First-principles data

Formula; Space group; Functional; net magnetization [μB per atom]
CoCu3Ni; #8; N12; 0.3